1. amorphous Ga-Zn oxide (Ga:Zn = 1:2), Zn atom (bonded to 4 O; 3.26 Å from the defect) at interstitial H (charge -1; as H on metal; nearest metals Ga at 1.7 Å, Zn at 1.7 Å, Ga at 2.6 Å, Zn at 2.9 Å and Zn at 3.3 Å): LAK on r²SCAN geometries (remark: such values missed their lab check; a learned potential made the glass; usually not the lowest form at this charge; the sign means little, as η is near 1) zinc-67 quadrupolar coupling C_Q -11.7 MHz
2. amorphous Ga-Zn oxide (Ga:Zn = 1:5), Zn atom (neighbours O at 1.86, 1.98, 2.05 and 2.12 Å; nearest metal Ga at 2.50 Å; 2.67 Å from the defect) at an O vacancy (charge +2; the missing O was bonded to 1 Ga and 2 Zn; nearest metals Zn at 2.0 Å, Zn at 2.7 Å, Ga at 2.7 Å, Zn at 2.8 Å and Zn at 3.0 Å): LAK on r²SCAN geometries (remark: such values missed their lab check; a learned potential made the glass; includes a lasting rearrangement of the glass) zinc-67 quadrupolar coupling C_Q -32.1 MHz, quadrupolar asymmetry parameter η_Q 0.39
3. amorphous In-Zn oxide (In:Zn = 1:2), Zn atom (bonded to 4 O at 1.90 to 2.05 Å), defect-free, quenched sample 6: LAK on r²SCAN geometries (remark: such values missed their lab check; a learned potential made the glass) zinc-67 quadrupolar coupling C_Q -20.4 MHz
4. non-crystalline In-Zn oxide of metal composition In:Zn = 1:5, Zn atom (bonded to 2 O and 1 H; to 4 O without the defect; 1.73 Å from the defect) at interstitial H (charge -1; as H on metal; nearest metals Zn at 1.7 Å, Zn at 1.7 Å, Zn at 1.9 Å, Zn at 3.1 Å and Zn at 3.2 Å): LAK on r²SCAN geometries (remark: such values missed their lab check; a learned potential made the glass; usually not the lowest form at this charge) zinc-67 quadrupolar coupling C_Q 47.8 MHz
5. non-crystalline In-Zn oxide of metal composition In:Zn = 1:3, Zn atom (with a share of the trapped electrons; neighbours O at 1.98, 2.06 and 2.15 Å; nearest metal Zn at 2.44 Å; 1.75 Å from the defect) at an O vacancy with one H 3.7 Å away (charge -1; as H on metal; the missing O was bonded to 4 Zn; the metals nearest to the vacant site are Zn at 1.3 Å, Zn at 1.7 Å, Zn at 1.7 Å, Zn at 2.8 Å and In at 3.3 Å): LAK on r²SCAN geometries (remark: such values missed their lab check; a learned potential made the glass; it may ionize in a larger cell; metals trap two of the electrons, and in HSE06 such forms are almost never as stable as charge +1; includes a lasting rearrangement of the glass) zinc-67 quadrupolar coupling C_Q -22.9 MHz, quadrupolar asymmetry parameter η_Q 0.38
6. In-Ga-Zn oxide (amorphous, 4:1:1 metal atomic ratio), Zn atom (bonded to 5 O; 3.94 Å from the defect) at interstitial H (charge -1; as H on metal; nearest metals Ga at 1.6 Å, In at 2.0 Å, In at 3.1 Å, In at 3.3 Å and In at 3.4 Å): r²SCAN (remark: such values missed their lab check; a learned potential made the glass; usually not the lowest form at this charge; includes a lasting rearrangement of the glass) zinc-67 quadrupolar coupling C_Q 16.3 MHz, quadrupolar asymmetry parameter η_Q 0.80
7. In-Ga-Zn oxide (amorphous, 1:3:2 metal atomic ratio), Zn atom (bonded to 4 O; 3.67 Å from the defect) at an O vacancy (charge +2; the missing O was bonded to 2 Ga and 1 Zn; nearest metals Ga at 1.9 Å, Zn at 2.6 Å, Ga at 2.6 Å, Ga at 3.3 Å and Zn at 3.4 Å): r²SCAN (remark: such values missed their lab check; a learned potential made the glass) zinc-67 quadrupolar coupling C_Q -17.8 MHz, quadrupolar asymmetry parameter η_Q 0.88
8. non-crystalline In-Zn oxide of metal composition In:Zn = 2:1, Zn atom (bonded to 4 O; 3.58 Å from the defect) at an O vacancy holding one H (charge +1; as H on metal; the missing O was bonded to 1 In and 2 Zn; nearest metals Zn at 1.9 Å, In at 1.9 Å, Zn at 2.4 Å, In at 3.4 Å and In at 3.5 Å): r²SCAN (remark: such values missed their lab check; a learned potential made the glass) zinc-67 quadrupolar coupling C_Q -15.5 MHz, quadrupolar asymmetry parameter η_Q 0.53
9. In-Ga-Zn oxide (amorphous, 2:1:3 metal atomic ratio), Zn atom (bonded to 4 O; 2.55 Å from the defect) (the lower in coupling of 2 such) at interstitial H (charge -1; as a hydroxyl; nearest metals Zn at 2.6 Å, Zn at 2.6 Å, In at 2.6 Å, In at 2.8 Å and In at 2.8 Å): r²SCAN (remark: such values missed their lab check; a learned potential made the glass; it may ionize in a larger cell; metals trap two of the electrons, and in HSE06 such forms are almost never as stable as charge +1; includes a lasting rearrangement of the glass; the sign means little, as η is near 1) zinc-67 quadrupolar coupling C_Q -13.7 MHz, quadrupolar asymmetry parameter η_Q 0.92
10. In-Ga-Zn oxide (amorphous, 1:3:6 metal atomic ratio), Zn atom (bonded to 4 O at 1.92 to 2.00 Å), non-defective cell, melt-quench realization 8: LAK on r²SCAN geometries (remark: such values missed their lab check; a learned potential made the glass) zinc-67 quadrupolar coupling C_Q 24.5 MHz
11. amorphous Ga-Zn oxide (Ga:Zn = 5:1), Zn atom (bonded to 4 O; 2.91 Å from the defect) at interstitial H (charge -1; as a hydroxyl; nearest metals Zn at 2.5 Å, Ga at 2.5 Å, Ga at 2.6 Å, Ga at 2.6 Å and Ga at 2.8 Å): HSE06 on r²SCAN geometries (remark: such values missed their lab check; a learned potential made the glass; metals trap two of the electrons) zinc-67 quadrupolar coupling C_Q -49.1 MHz
12. amorphous In-Zn oxide (In:Zn = 1:1), Zn atom (bonded to 4 O; 2.87 Å from the defect) at an O vacancy with one H 4.6 Å away (charge -1; as H on metal; the missing O was bonded to 3 In and 1 Zn; the metals nearest to the vacant site are In at 1.7 Å, In at 2.3 Å, In at 2.5 Å, In at 2.5 Å and Zn at 3.5 Å): r²SCAN (remark: such values missed their lab check; a learned potential made the glass; it may ionize in a larger cell; metals trap two of the electrons, and in HSE06 such forms are almost never as stable as charge +1) zinc-67 quadrupolar coupling C_Q 29.0 MHz, quadrupolar asymmetry parameter η_Q 0.36
13. non-crystalline Ga-Zn oxide of metal composition Ga:Zn = 2:1, Zn atom (bonded to 5 O at 1.92 to 2.26 Å), non-defective cell, melt-quench realization 6: r²SCAN with semicore states (remark: such values missed their lab check; a learned potential made the glass) zinc-67 quadrupolar coupling C_Q -23.3 MHz
14. non-crystalline Ga-Zn oxide of metal composition Ga:Zn = 1:1, Zn atom (bonded to 4 O; 2.93 Å from the defect) at an O vacancy holding one H (charge -1; as H on metal; the missing O was bonded to 2 Ga and 1 Zn; nearest metals Ga at 1.2 Å, Ga at 1.7 Å, Zn at 2.7 Å, Ga at 3.5 Å and Zn at 3.6 Å): LAK on r²SCAN geometries (remark: such values missed their lab check; a learned potential made the glass; metals trap two of the electrons) zinc-67 quadrupolar coupling C_Q 18.6 MHz
15. amorphous In-Ga-Zn oxide (In:Ga:Zn = 5:1:6), Zn atom (bonded to 5 O; 3.96 Å from the defect) at an O vacancy (charge 0; the missing O was bonded to 4 Zn; nearest metals Zn at 1.6 Å, Zn at 1.6 Å, Zn at 1.7 Å, Zn at 2.1 Å and Ga at 3.5 Å): HSE06 on r²SCAN geometries (remark: such values missed their lab check; a learned potential made the glass) zinc-67 quadrupolar coupling C_Q 19.2 MHz
16. In-Ga-Zn oxide (amorphous, 1:1:4 metal atomic ratio), Zn atom (bonded to 4 O; 3.07 Å from the defect) at interstitial H (charge -1; as H on metal; nearest metals Zn at 1.6 Å, Ga at 2.2 Å, Ga at 2.6 Å, Ga at 3.0 Å and Zn at 3.1 Å): HSE06 on r²SCAN geometries (remark: such values missed their lab check; a learned potential made the glass; usually not the lowest form at this charge; includes a lasting rearrangement of the glass) zinc-67 quadrupolar coupling C_Q 20.0 MHz
17. amorphous In-Ga-Zn oxide (In:Ga:Zn = 3:2:1), Zn atom (bonded to 4 O; 3.44 Å from the defect) at interstitial H (charge +1; as a hydroxyl; nearest metals In at 2.4 Å, In at 2.6 Å, Ga at 3.0 Å, In at 3.1 Å and In at 3.3 Å): HSE06 on r²SCAN geometries (remark: such values missed their lab check; a learned potential made the glass) zinc-67 quadrupolar coupling C_Q -18.8 MHz
18. In-Ga-Zn oxide (amorphous, 3:1:1 metal atomic ratio), Zn atom (bonded to 4 O; 3.23 Å from the defect) at interstitial H (charge +1; as a hydroxyl; nearest metals In at 2.6 Å, In at 2.6 Å, In at 2.6 Å, Ga at 2.7 Å and In at 2.8 Å): LAK on r²SCAN geometries (remark: such values missed their lab check; a learned potential made the glass; includes a lasting rearrangement of the glass) zinc-67 quadrupolar coupling C_Q 9.7 MHz
19. amorphous InGaZnO4 of low density (5.24 g/cm³), Zn atom (bonded to 5 O; 3.93 Å from the defect) at an O vacancy with one H 2.6 Å away (charge -1; as H on metal; the missing O was bonded to 2 In and 2 Zn; the metals nearest to the vacant site are In at 1.6 Å, In at 2.0 Å, Zn at 2.2 Å, Zn at 2.3 Å and Ga at 3.4 Å): r²SCAN (remark: such values missed their lab check; a learned potential made the glass; metals trap two of the electrons, and in HSE06 such forms are almost never as stable as charge +1) zinc-67 quadrupolar coupling C_Q 13.4 MHz, quadrupolar asymmetry parameter η_Q 0.71
20. In-Ga-Zn oxide (amorphous, 5:1:3 metal atomic ratio), Zn atom (bonded to 4 O at 1.98 to 2.07 Å), non-defective cell, melt-quench realization 5: r²SCAN with semicore states (remark: such values missed their lab check; a learned potential made the glass; the sign means little, as η is near 1) zinc-67 quadrupolar coupling C_Q 18.9 MHz
21. amorphous In-Ga-Zn oxide (In:Ga:Zn = 1:4:1), Zn atom (bonded to 5 O; 3.99 Å from the defect) at interstitial H (charge +1; as a hydroxyl; nearest metals Ga at 2.5 Å, Ga at 2.6 Å, Ga at 2.6 Å, Ga at 3.1 Å and Ga at 3.2 Å): r²SCAN (remark: such values missed their lab check; a learned potential made the glass) zinc-67 quadrupolar coupling C_Q 15.3 MHz, quadrupolar asymmetry parameter η_Q 0.63
22. In-Ga-Zn oxide (amorphous, 1:1:2 metal atomic ratio), Zn atom (bonded to 4 O; 3.72 Å from the defect) at an O vacancy holding one H (charge -1; as H on metal; the missing O was bonded to 2 Ga and 1 Zn; nearest metals Ga at 1.5 Å, Ga at 1.7 Å, Zn at 2.1 Å, Zn at 3.2 Å and Zn at 3.4 Å): r²SCAN (remark: such values missed their lab check; a learned potential made the glass; metals trap two of the electrons, and in HSE06 such forms are almost never as stable as charge +1) zinc-67 quadrupolar coupling C_Q -13.9 MHz, quadrupolar asymmetry parameter η_Q 0.28
23. In-Ga-Zn oxide (amorphous, 2:3:1 metal atomic ratio), Zn atom (neighbours O at 1.94, 1.95, 2.05 and 2.39 Å; H at 1.67 Å; nearest metal Zn at 2.93 Å; 1.67 Å from the defect) at interstitial H (charge -1; as H on metal; nearest metals Zn at 1.7 Å, Ga at 2.0 Å, In at 2.2 Å, In at 2.3 Å and Zn at 2.9 Å): LAK on r²SCAN geometries (remark: such values missed their lab check; a learned potential made the glass; usually not the lowest form at this charge; the sign means little, as η is near 1) zinc-67 quadrupolar coupling C_Q 15.0 MHz, quadrupolar asymmetry parameter η_Q 0.94